Computed values

amorphous In2O3, O atom (bonded to 3 In; 2.68 Å from the defect) at an O vacancy holding one H (charge +1; as H on metal; the missing O was bonded to 4 In; nearest metals In at 2.3 Å, In at 2.4 Å, In at 2.5 Å, In at 2.6 Å and In at 3.5 Å) by HSE06 on r2SCAN geometries (remark: such values missed their lab check; a learned potential made the glass) → C_Q(¹⁷O) 4.58 MHz